Simulation summary

r2SCAN gives CuSeO4·H2O in P-1 (at 300 K) a median heat-carrier speed in the least thermally conductive direction of 1.3 km/s and a τ_median of heat carriers along the axis of smallest κ of 6.3 ps.
r2SCAN+rVV10 predicts that monoclinic IrSbS4 in C2/m, No. 12 (absolute temperature 600 K) has a median velocity of phonons carrying heat along the best-conducting direction of 2.6 km/s and a τ_median of heat carriers along the axis of largest κ of 12 ps.